First-principles data

Crystal; Space group; Functional; Bulk resistivity at room temperature [μΩ·cm]
CdMg₃; P6₃/mmc, No. 194; r2SCAN; 6.6
antiperovskite SnLa₃N; -; PBEsol; 39.8